Simulation summary

Compound & System & Method & Remark & Minimum bond distance r_min(Cu–Cu) [Å] & Longest Cu–Cu bond length [Å] & Substrate–adsorbate bond distance d(Cu–Al) [Å] & Substrate–adsorbate bond distance d(Cu–Cl) [Å] \\
\hline
clean Cu(111) surface & surface Cu atom (bonded to 9 Cu, and to Al and Cl of the adsorbate; 0.1 Å above the adsorbate-free surface's top heavy atom) beside reacted Al2Cl6 (split into Al2Cl5 (on Cu) and Cl (on Cu)), coverage = 1.14/nm2 & r2SCAN+rVV10 & other products may be lower & 2.51 & 2.54 & 2.64 & 2.69 \\